In2(CN2)3 (R-3c), (01-12)-oriented surface
functional: r2SCAN
VBM depth below vacuum: 6.6 eV